crystal	space group	system	method	remark	result
a single Hf adatom at a B step (with a triangular microfacet) of Ag(111)	-	-	transition-state theory on RPBE with r²SCAN+rVV10's prefactor	the same calculation in r2SCAN+rVV10 missed its lab check on barriers; the adatom is metastable, as it's lower once it enters or rearranges the surface	downhill hop rate across the step edge, per path, 25 °C 0.51 s⁻¹; downhill hop rate across the step edge, per path, 100 °C 160 s⁻¹; downhill hop rate across the step edge, per path, 250 °C 110000 s⁻¹; downhill hop rate across the step edge, per path, 400 °C 4e+06 s⁻¹
In-Gd codoped zincblende AlN with 16.7% and 16.7% of the cations replaced, respectively	-	relaxed lattice parameters and positions (zero stress), one Al32In8Gd8N48 SQS, no configurational averaging	HSE06 on r²SCAN+rVV10 geometries	not checked against measurements; 4f levels left out	ΔE_v relative to wurtzite (anion alignment) -0.11 eV; conduction band minimum relative to that of the wurtzite phase, anion-aligned -0.12 eV
C interstitial near the nitrided SiO2/4H-SiC interface on the polar faces	-	5.6 Å into the amorphous SiO2 from interface 2, the C face, (000-1), of 4H-SiC against nitrided SiO2, bonded to 2 O + 1 Si at charge +2, bonded to 1 O + 2 Si at charge -2	HSE06	one site in one model; includes a wider rearrangement of the stack; its rebonding leaves an atom further out short of a bond; involves a charge that breaks a bond of the interface's own; the defect moves or rebonds away from this site; not converged with the cell's size; this method missed its lab check; includes rebonding	E_vert(-1 → 0) − E_V in 4H-SiC 1.03 eV; E_rel (q: -1 → 0, after the vertical transition) 1.64 eV; ΔQ = (Σ m_i ΔR_i²)^½ between charge states 0 and -1 22.4 amu^½ Å
wurtzite ZnO	-	point defect Ni_Zn, charge 0, spin 1, about Cs symmetry, nucleus: Ni with 4 O at 1.96 to 1.99 Å, part of the defect and with the most spin	r²SCAN on HSE06 geometries	not checked against measurements	nickel-61 quadrupolar coupling constant C_Q -24.8 MHz
CH2CHCH2(ads) on Ir(100)	-	-	RPBE//rev-vdW-DF2	the same calculation in rev-vdW-DF2 missed its lab check	formation energy (reference species: CH4(g), H2(g)) 2.48 eV
wurtzite AlN	P63mc	C on N's site next to Y on Al's site, charge +3	r²SCAN	-	net Bader charge of one aluminum atom located 2.3 Å from the centre of the defect 2.36 e; net Bader charge of one nitrogen atom located 2.5 Å from the centre of the defect -1.87 e; net Bader charge of one aluminum atom located 2.5 Å from the centre of the defect 2.39 e; net Bader charge of one aluminum atom located 2.7 Å from the centre of the defect 2.32 e; net Bader charge of one nitrogen atom located 2.8 Å from the centre of the defect -2.23 e; net Bader charge of one nitrogen atom located 2.9 Å from the centre of the defect -2.38 e
post-reaction complex of the gas-phase protolysis TaHF4 + H2 → TaH2F3 + HF	-	calculated as a singlet	ωB97X-D3(BJ)	-	S − S(separated reactants) at 298 K and 1 bar -94.6 J/(mol K); sum of Hirshfeld charges on the atoms of the first reactant -0.12 e
H-saturated Si(100)-2×1 (two H per dimer, one on each Si)	-	band of the symmetric B-H stretch of BH2 bonded to B (one mode per cell) at the reacting site after the step Si-H* + B2H6 → Si-B2H5* + H2, computational cell 1.2 nm² in area	rev-vdW-DF2	the product may have lower forms	harm. freq. 2522 cm^-1
HfZrO4	Pc	Ta_Hf-Y_Zr associate, polar orthorhombic phase, Hf and Zr in alternate (001) planes, charge -1, spin 1/2, about C1 symmetry, nucleus: Y with 7 O at 2.19 to 2.37 Å, part of the defect, 3.71 Å from the atom with the most spin	DD-PBE0 on HSE06 geometries	-	Voronoi spin population of the atom 0.000 electrons
the reaction cyclo[CH(O)CH2CH2CHCHCH2CH2CH]* + O* → cyclo[C(O)CH2CH2CHCHCH2CH2CH]* + OH* on Pt(111)	-	-	r²SCAN+rVV10//rev-vdW-DF2	not checked against measurements	ΔE_rxn (species adsorbed separately) -0.85 eV
Ni2Si	Pnma	point defect W_Si	optB86b-vdW on r²SCAN geometries	not checked against measurements	solution energy of W relative to bulk W and bulk Si 2.77 eV
diffusion of Re along the (11-22)[1-100] symmetric tilt GB in hcp Ru	-	-	r²SCAN	this method missed its lab check	E_m of the Re–vacancy complex on Ru sites, ∥ [1-100] 2.19 eV; E_m of the Re–vacancy complex on Ru sites, ∥ [11-2-3] 1.27 eV
amorphous LaAlO3 with one added Ca atom	-	in charge state +2, mean value across supercells	r²SCAN+rVV10 on r²SCAN geometries	not checked against measurements; a learned potential made the glass	migration barrier over 10 Å from the lowest-energy site 3.26 eV
Ti at the Σ3(111)[1-10] coherent twin boundary in fcc Al	-	substitutional at Al site, 1.21 solute atoms/nm²	r²SCAN	the solute's site lies off the boundary plane	nearest-neighbour Ti–Al spacing (minimum) 2.81 angstrom; dilation normal to the GB plane relative to the clean GB 0.00 angstrom
fourth transition state (TS4) of H2PO4⁻ attack on the Si-N bond of the silicon nitride model cluster Si(NH2)F2-NHSiH3 in water	-	3 further explicit waters, etchant at 1 mol/L, associative path; at this point: 2 H transfers	B3LYP-D4/C-PCM	-	Si–N_LG distance (LG: leaving group) 1.937 angstrom; imaginary-mode frequency ν_i (magnitude) 681 cm^-1
reaction MoBr* → Mo* + Br* on Mo/Si-terminated tetragonal MoSi2(110)	-	-	rev-vdW-DF2	the saddle has no imaginary mode on a rigid slab	Mo–Br distance in the transition state, breaking bond 4.88 angstrom; Bader charge on the adsorbate in the transition state (net) -0.51 e; ΔZPE‡ (forward) -0.01 eV